Calculated properties

r2SCAN meta-GGA run on tetragonal strontium yttrium tantalate in I4/m finished: elongation of the equilibrium crystal shape = 1.104, equilibrium morphology flatness = 1, Wulff area ratio A_{hkl}/A_total for the dominant form = 31 %, weighted surface energy of the Wulff shape = 1.26 J/m^2, formation energy ΔE_f for a 5 nm crystallite = -3.311 eV atom⁻¹, Wadell sphericity of the Wulff polyhedron = 0.93
the study of a defect (r2SCAN, against HSE06's band edges, with one trapped carrier's self-interaction removed) run on Zn3BeS4 in R3m, interstitial F finished: defect formation energy E_f (E_F at midgap, most favorable chemical potentials) = 1.09 eV, ΔE_f of the interstitial (E_F at mid-gap, μ of the pure element) = -2.94 eV
HSE06 hybrid DFT run on K6OI4 in R-3c finished: computed minimum direct energy gap = 3.13 eV, computed E_g^SOC = 3.12 eV
HSE06+D3 run on Bi3AsTe6 in R3m finished: cell volume per atom = 30.6 Å³/atom
r2SCAN+rVV10 run on Zr3O2 in R-3c finished: elongation of the equilibrium crystal shape = 1.05, equilibrium morphology flatness = 1, weighted surface energy of the Wulff shape = 1.97 J/m^2, formation energy ΔE_f for a 5 nm crystallite = -2.128 eV atom⁻¹, Wadell sphericity of the Wulff polyhedron = 0.95
r2SCAN meta-GGA run on orthorhombic lanthanum nickel oxide LaNiO₃ in Pnma finished: maximum local magnetic moment = 0.98 μB, volume magnetization μ_0M = 0.21 T, abs((N_↑ − N_↓)/(N_↑ + N_↓)) at E_F = 100 %, energy gain of the FM state over the most stable alternative spin configuration = 12 meV per magnetic atom
r2SCAN+rVV10 run on AlGeTe in R-3m finished: D_calc = 4.47 g cm⁻³, energy relative to competing phases = -36 meV atom⁻¹, cohesive energy = 3.76 eV atom⁻¹
r2SCAN meta-GGA run on (130)-oriented orthorhombic hafnium tin carbide Hf₃SnC surface in Cmcm finished: E_surf = 1.70 J/m^2
r2SCAN+rVV10 run on 2H-niobium(IV) selenide, no spin finished: D_calc = 6.33 g cm⁻³, cohesive energy = 5.05 eV atom⁻¹, electronic density of states at the Fermi level N(E_F) = 0.924 per eV per atom; vs measured: NbSe2 (P63/mmc): density = 6480 kg/m³
DFT (PBEsol) run on trigonal Fe-Co-Ga compound Fe₂Co₃Ga in P-3m1 finished: ΔE_f = -0.16 eV atom⁻¹
r2SCAN+rVV10 run on monoclinic Sc₃SbSe₂ in C2/c finished: cell volume per atom = 21.8 Å³/atom
DFT (PBEsol) run on orthorhombic tantalum niobium boride TaNb₂B₄ in Immm finished: ΔE_f = -0.83 eV atom⁻¹
r2SCAN+U run on tetragonal strontium nickel molybdate in I4/m finished: bulk elastic modulus = 152 GPa
HSE06 hybrid DFT run on monoclinic Ge₃F₈ in P2₁/c finished: computed minimum direct energy gap = 5.88 eV, computed E_g^SOC = 5.87 eV
r2SCAN meta-GGA run on (131)-oriented orthorhombic La-Cu-Ag compound LaCu₄Ag surface in Cmmm finished: work function φ = 3.55 eV
r2SCAN+U run on inverse spinel nickel gallium oxide in Imma finished: rigidity modulus = 94 GPa, tensile modulus = 245 GPa
r2SCAN+rVV10 run on Pb7HfSn8Te16 in C2/m finished: cell volume per atom = 32.4 Å³/atom
HSE06 hybrid DFT run on orthorhombic barium strontium uranium oxide BaSr₄U₃O₁₄ in Cmce finished: total magnetic moment per atom = 0.00 μB/atom
r2SCAN meta-GGA run on (11-23)-oriented rhombohedral Zn₃Al₂SeS₅ surface in R3 finished: E_surf = 0.58 J/m^2
DFT-LDA run on tetragonal strontium gold germanide SrAu₂Ge₂ in I4/mmm finished: ΔE_f = -0.55 eV atom⁻¹
r2SCAN meta-GGA run on cubic ordered Hf₀.₅Zr₀.₅Tc in Fm-3m finished: rigidity modulus = 75 GPa, tensile modulus = 200 GPa
r2SCAN meta-GGA run on monoclinic lithium lutetium bromide Li₃LuBr₆ in C2 finished: D_calc = 4.30 g cm⁻³, energy relative to competing phases = 6 meV atom⁻¹, cohesive energy = 3.58 eV atom⁻¹
RPA on RPBE's orbitals, for r2SCAN's lowest face run on SrZn2Sb2 in P-3m1 finished: RPA surface energy = 0.38 J/m^2
r2SCAN meta-GGA run on Hf3NiC in Cmcm finished: total magnetic moment per atom = 0.00 μB/atom
the study of doping limits (r2SCAN+rVV10, against HSE06's band edges) run on chalcopyrite copper aluminium ditelluride finished: n-type doping limit below the CBM = 1.437 eV, p-type doping limit above the VBM = -0.33 eV
r2SCAN+rVV10 run on CuAu I finished: D_calc = 15.12 g cm⁻³, energy relative to competing phases = -9 meV atom⁻¹, cohesive energy = 4.03 eV atom⁻¹, electronic density of states at the Fermi level N(E_F) = 0.28 per eV per atom; vs measured: CuAu (tetra-auricupride, P4/mmm): density = 15.03 g/cm³
r2SCAN meta-GGA run on NASICON-type sodium dizirconium tris(phosphate), (11-26) face (remark: perhaps lowered by a distortion) finished: E_surf = 1.05 J/m^2
r2SCAN meta-GGA run on BaLaCuO2(BO3) in P4bm, (100) surface finished: ionization potential (IP) = 5.40 eV
HSE06+D3 run on orthorhombic copper cadmium aluminum sulfide CuCd₂AlS₄ in Pmn2₁ finished: cell volume per atom = 21.0 Å³/atom
HSEsol run on orthorhombic cesium barium palladium iodide Cs₇BaPd₄I₂₄ in Fmm2 finished: cell volume per atom = 39.8 Å³/atom
r2SCAN meta-GGA run on hexagonal niobium molybdenum aluminum carbide Nb₂Mo₂AlC₃ in P6₃/mmc finished: rigidity modulus = 128 GPa, tensile modulus = 324 GPa
r2SCAN meta-GGA run on La2RuZn in P21/m finished: cell volume per atom = 25.4 Å³/atom